Computed values

At the LDA level, Li2ZrSe3 [C2/m] (remark: doubtful: it includes the strain energy of another functional's geometry) shows a ΔE$_f$ of -1.3 eV per atom.